First-principles data

CoNiSi4 (No. 166), (11-20) slab, 5.7 Å thick by PBEsol => mean distance to the nearest neighbour 2.291 Å, distance between the film's outermost nuclei 3.826 Å, shortest distance between two atoms 2.274 Å